compound, space group, method, calculated energy gap [eV]
SnRb2O2, P2_12_12_1, r²SCAN+rVV10, 2.53